full-Heusler TaFe₂Al, external pressure of 8 GPa | TASK | calculated Eg^dir: 0.741 eV
orthorhombic AlB₄N₅ in Imm2 | PET-OMat-S (machine-learned potential) | lowest q = 0 optical phonon frequency ν_opt (minus sign if imaginary): 287.4 cm^-1 | direction-averaged lattice contribution to the thermal conductivity at 300 K: 149.6 W/(m K) | mean phonon thermal conductivity κph at 300 K, excluding phonon-isotope scattering: 167.8 W/(m K)